Simulation summary

| Compound | Space group | Case | Theory | Atomic volume [Å³/atom] |
|---|---|---|---|---|
| Al3B4P5As2 | No. 44 | - | DFT-PBEsol | 15.6 |
| TaNbNi2Si2 | Pmn21 | at 16 GPa | PET-MAD-S 1.6 (machine-learned potential) | 12.4 |